Simulation summary

| Crystal | System | Theory | Remark | Result |
|---|---|---|---|---|
| a-SiO2 with 4.1 F atoms/nm² | etch step (*O)2SiF2 + CF3(g) → (*O)SiF2• + *OCF3 (CF3• breaking the Si-O back bond, from the O side), initial-state bond distances from one Si at the site: 1.56 and 1.58 Å to F, 1.60 and 1.61 Å to O, with the 1.61 Å bond breaking, surface cell of 1.45 nm² | HSE06-D3(BJ)//r2SCAN+rVV10 | this method missed its lab check on barriers; a lower path may exist; one patch of a glass that a learned potential made; one site of one small amorphous model; semilocal DFT tends to lower or remove radicals' barriers; the surface is metastable, as it has a lower form | E(TS) − E(adsorbed reactants) 2.56 eV; barrier height relative to the separated reactants 2.35 eV; ΔE‡_rev 0.56 eV; overall activation barrier ΔE‡ (largest uphill difference between any state and a subsequent one) 2.56 eV |
| Ge(111) surface with each topmost Ge atom bonded to one H atom | etch step (*Ge)Ge(OH)3 + HCl(g) → *GeH + GeCl(OH)3(g) (HCl breaking the last Ge-Ge back bond), simulation cell of 1.25 nm² | HSE06-D3(BJ)//r2SCAN+rVV10 | r2SCAN+rVV10 missed its lab check on barriers | E(TS) − E(adsorbed reactants) 1.64 eV; barrier height relative to the separated reactants 1.20 eV; E(TS) − E(adsorbed products) 1.39 eV |